Computed values

A N atom occupying an O lattice site neighboring a N atom occupying an O lattice site in monoclinic ZnGaInO4 (space group No. 10) (Ga and Zn ordered in rows, charge +3, spin 1/2, on the O site with 2 Ga and 2 Zn at a mean 1.99 Å and the O site with 1 Ga and 3 In at a mean 2.15 Å, about Cs symmetry, nucleus: Zn with 3 O at 1.92 to 1.94 Å, 3.22 Å from the atom with the most spin, mean of 2 alike) was studied in r2SCAN on HSE06 geometries (remark: the isotropic part lacks core polarization), where its isotropic part of the zinc-67 hyperfine coupling equals 6.15 MHz and its ⁶⁷Zn anisotropic hyperfine constant b (A∥ = a + 2b) equals 1.31 MHz.

A loss peak (mostly the Si-H stretch of SiH3 bonded to O) in the infrared difference spectrum (after less before, reacting groups only, field normal to the surface, 20 cm-1 line width) of the step O-H* + O-SiH3* → (O)2SiH2* + H2 (earlier: SiH3(NiPr2) binds at O-H and loses NiPr2 as HNiPr2) on amorphous SiO2 surface model (OH coverage = 4.1 nm⁻²) (1.5 nm² cell) was studied in r2SCAN+rVV10 (remark: such values missed their lab check in r2SCAN+rVV10; one small patch, and a learned potential made the glass; the product may have lower forms), where its harmonic wavenumber equals 2211 1/cm.